| Compound | Space group | System | Functional | Remark | Result | experiment |
|---|---|---|---|---|---|---|
| rutile iridium dioxide | - | +2% strain applied along the [100] axis | DFT (r2SCAN) | - | ρ(300 K) 8.7 μΩ-cm | unstrained IrO2 (rutile, P42/mnm): resistivity 49 μΩ cm (300 K) |
| potassium azide | #123 | - | hybrid DFT (HSE06) | - | crystal density 1.885 g/cc; average nearest-neighbour interatomic distance 1.629 angstrom; lattice parameter a 3.617 angstrom; unit cell dimension c 5.461 angstrom; K-site bond length averaged over the 8 nearest neighbours 2.994 angstrom | KN3 (I4/mcm): density 2.045 g/cm³ |
| ordered CsAlSe<sub>0.5</sub>S<sub>1.5</sub> | #6 | - | DFT-PBEsol | - | electron band mass 0.36 m_0 | - |
| B<sub>4</sub>P<sub>3</sub>Sb | #156 | - | PBE0-1/3 | - | average volume per atom 13.0 A^3/atom | - |
| ordered CaRu<sub>2</sub>GeAs<sub>0.5</sub>P<sub>0.5</sub> | #38 | - | HSEsol | - | DOS near E<sub>F</sub> (about ±0.4 eV) 0.326 states/eV per atom; isotropic shear modulus μ (Hill approximation) 79.72 GPa; Hill-averaged Young's modulus 198.5 GPa; Γ-point frequency of the computational cell's topmost phonon branch 401.3 cm-1; Poisson's ratio from the Hill-averaged bulk and shear moduli 0.245; longitudinal wave velocity of the polycrystalline aggregate 5.713 km s⁻¹ | - |
| C<sub>4</sub>Nb<sub>5</sub>Mo<sub>3</sub> | #8 | - | optB86b-vdW | doubtful: it includes the strain energy of another functional's geometry | energy of mixing ΔE<sub>mix</sub> (reference states: CMo<sub>2</sub> and CNb<sub>2</sub>, both in space group P-3m1) -21.43 meV per atom | - |
| LuZr<sub>3</sub>In<sub>2</sub> | #164 | constrained to the HfZr<sub>3</sub>In<sub>2</sub> lattice | DFT-PBEsol | - | lowest zone-centre optic mode frequency (negative when imaginary) 65.86 cm-1 | - |
| YPt3P | P4mm | - | optB86b-vdW | - | DOS near E<sub>F</sub> (about ±0.2 eV) 0.473 states/eV per atom | - |
| ordered BaAs<sub>0.5</sub>P<sub>3.5</sub> | #1 | - | GW (G₀W₀@PBE) | - | computed band gap 1.03 eV | - |
| CuInCl<sub>4</sub> | #82 | - | PET-OMAD-S (machine-learned potential) | without LO-TO splitting | highest-frequency Γ mode without LO–TO splitting 310 cm-1 | - |
| BeCdSe<sub>2</sub> | #8 | -2.25% equibiaxial strain in (010) | mBEEF | - | strain energy 9.651 meV per atom; mean in-plane stress (negative in compression) -2.964 GPa | - |
| tristrontium diarsenide | #164 | - | DFT (LDA) | - | lowest zone-centre optic mode frequency (negative when imaginary) 91.68 cm-1 | - |
| Ti2Ge2O7 | C2/m | - | DFT-PBEsol | - | ΔE<sub>f</sub> -2.20 eV atom⁻¹ | - |
| AlGeP | #156 | - | hybrid DFT (HSE06) | - | computed band gap 1.29 eV | - |
| Ta<sub>2</sub>VB<sub>4</sub> | #71 | - | DFT-PBEsol | - | average volume per atom 9.7 A^3/atom | - |
| Cs<sub>2</sub>LiIrCl<sub>6</sub> | #164 | - | DFT (r2SCAN) | - | average volume per atom 27.4 A^3/atom | - |